First-principles data

When an N vacancy with added OH near the interface of Si3N4 on the polar faces of GaN (1.2 Å into the amorphous Si3N4 from interface 1, the Ga face, (0001), of GaN against Si3N4) is calculated with r2SCAN (remark: one site in one model; the passivant doesn't stay bonded at the defect; this method missed its lab check), the d(N-H), q = +2 is 1.033 Å, the ω_e of the N-H stretch, charge state +2 is 3202 1/cm, the anharmonic N-H stretch LVM frequency, charge state +2 is 2986 1/cm, the harmonic ν̃(N–D) for defect charge +2 is 2339 1/cm and the anharmonic fundamental N–²H stretch wavenumber, charge state +2 is 2224 1/cm.